First-principles data

Task: estimate the rev-vdW-DF2 result for CH3CH2OH(ads) → CH3CHOH(ads) + H(ads) on Ru(0001) with 1.3 nm⁻² of preadsorbed hexafluoroacetylacetonate (1.59 nm² cell, hfac: hexafluoroacetylacetonate) (remark: not checked against measurements).
Answer: surface reaction energy ΔE, each adsorbate in its own cell 0.07 eV